Compound; Space group; System; Method; Result
CrRh; Pm-3m; -; SCAN; "density of states within about 0.2 eV of the Fermi level 0.965 states/eV per atom; mean Fermi velocity 3.981 10⁵ m/s; spin polarisation near the Fermi level 75.17 %; largest spin moment on one atom 2.755 μB"
Ti4Ag3; I4/mmm; -; PBEsol; density of states within about 0.2 eV of the Fermi level 0.589 states/eV per atom
Na6CdSn2; C2/m; at a pressure of 2 GPa; LDA; density of states within about 0.2 eV of the Fermi level 0.169 states/eV per atom
Ti4CuNi; P4/mmm; at a pressure of 4 GPa; HSE06; density of states within about 0.2 eV of the Fermi level 0.467 states/eV per atom
NpPt; Cmcm; +2% biaxial strain parallel to (001); HSE06; "density of states within about 0.2 eV of the Fermi level 0.529 states/eV per atom; spin polarisation near the Fermi level 15.50 %; largest spin moment on one atom 3.805 μB; energy relative to the unstrained cell 3.609 meV/atom; mean in-plane stress, positive in tension 1.348 GPa"
SrRh2SiGe; I4mm; -; r2SCAN; "density of states within about 0.2 eV of the Fermi level 0.280 states/eV per atom; energy relative to the Cm structure -2.95 meV/atom"
Y4Zn2Al; R-3m; using the Ca4Zn2Al cell parameters; AM05; density of states within about 0.2 eV of the Fermi level 1.264 states/eV per atom
Pd4Ag2AlZn; P4/mmm; -; rMS-RPBEl; density of states within about 0.2 eV of the Fermi level 0.262 states/eV per atom
Al4NP2Sb; P3m1; using the Ga4NP2Sb cell parameters; HSE06; density of states within about 0.2 eV of the Fermi level 0.055 states/eV per atom
Ag2Se; P-3m1; -; PBEsol; "density of states within about 0.2 eV of the Fermi level 0.277 states/eV per atom; elastic constant C11 122.6 GPa; elastic constant C12 75.45 GPa; elastic constant C13 62.65 GPa; elastic constant C33 70.09 GPa; elastic constant C44 11.12 GPa"
GdCr4C4; I4/m; -; vdW-DF2; "density of states within about 0.2 eV of the Fermi level 0.861 states/eV per atom; spin polarisation near the Fermi level -3.44 %; largest spin moment on one atom 6.703 μB"
Ni6AlTe2; I4mm; -; vdW-DF; density of states within about 0.2 eV of the Fermi level 0.619 states/eV per atom